Simulation summary

| formula | symmetry | theory | result | measured |
|---|---|---|---|---|
| SrTeO3 (strontium tellurite) | R3m, #160 | a calculation of effective masses (r²SCAN on HSE06's structure, without spin-orbit coupling) | m_h* along the lightest direction 0.31 m_0; largest principal effective mass of holes 0.33 m_0; separation ΔE between the top valence band and the next lower band at the hole band edge 2.46 eV; smallest vertical gap to the next band up among states near the conduction band edge 0.00 eV; minimum energy spacing between the highest and second-highest valence bands near the band edge 2.37 eV | - |
| α-ThSi2-type lanthanum disilicide | - | r2SCAN | volume per atom 21.9 Å3/atom | - |
| arsenopyrite (iron arsenide sulfide) | - | r2SCAN | ε_∞ 21.07; wavenumber of the softest optical phonon 149 cm-1; highest phonon frequency at Γ with the non-analytical term correction 483 cm-1; greatest of the three principal refractive indices 4.65; average Fe BEC -5.55 e | - |
| LiYGe | Pnma, #62 | r2SCAN | ρ_calc 4.66 g cm⁻³; decomposition energy (negative if stable) 9 meV/atom; cohesive energy 4.00 eV per atom; D(E_F) 0.12 per eV per atom | - |
| Si3P2 | C2/m, #12 | r2SCAN | decomposition energy (negative if stable) 35 meV/atom | - |
| claudetite I (arsenious oxide) | - | HSE06 | calculated E_g 5.06 eV | band gap 4.0 eV (monoclinic) |
| RbTaCl6 | C2/c, #15 | r²SCAN+rVV10 | ρ_calc 3.73 g cm⁻³; decomposition energy (negative if stable) -82 meV/atom; cohesive energy 4.02 eV per atom | - |
| Sr2YCu3O6 | P4/mmm, #123 | r²SCAN+rVV10 | ρ_calc 6.03 g cm⁻³; cohesive energy 5.32 eV per atom; D(E_F) 0.129 per eV per atom | - |
| wurtzite GaAs | P63mc | HSE06 | magnetic moment 0.00 μB per atom | - |
| Rb2CuTaS4 | Fddd, #70 | r²SCAN with independent particles and HSE06's gap | high-frequency dielectric constant ε_∞ in the independent-particle approximation 4.40; Abbe number 12.3; polarization anisotropy of the absorption onset 0.22 eV; maximum theoretical power conversion efficiency (PCE) of a solar absorber layer 500 nm thick 1.9 %; α at λ = 589 nm 0.00 per μm | - |
| NaLiW2N2F8 | P-4, #81 | HSE06 | calculated min. direct gap 4.11 eV | - |
| KPbF3 | R3c | G0W0 with spin-orbit coupling | calculated E_g 6.68 eV | - |
| BaMgBiH | P3m1 | r2SCAN | magnetic moment 0.00 μB per atom | - |
| Li4BN2Cl | P4/mmm, #123 | r2SCAN | magnetic moment 0.00 μB per atom | - |
| SnI2 (stannous iodide) | C2/m, #12 | r2SCAN | m*_DOS,e 0.80 m_0; effective electron mass m_n* in the direction of lowest mass 0.12 m_0; heaviest principal electron mass 3.38 m_0; energy of the next band above the CBM at the same k-point, relative to the CBM 0.88 eV; m*_DOS,h 1.10 m_0; m_h* along the lightest direction 0.33 m_0 | - |
| CuZnSn3P5 | P21 | HSE06 | calculated E_g 1.09 eV | - |